ordered Mg₀.₅Hg₀.₅Se₀.₂₅Te₀.₇₅ in Pm by vdW-DF3-opt2 => average electron effective mass 0.07 m₀
Ca5 Mg1 S1 Te5 in Cm by DFT-HSE06 (remark: doubtful) => average electron effective mass 0.36 m₀
Bi1 Sb1 Se3 in Pmn2₁, nanosheet, 2L by HSEsol => average electron effective mass 0.18 m₀
Se2 Te1 in C2/m, nanosheet, 2L by r2SCAN+D3(BJ) => average electron effective mass 0.27 m₀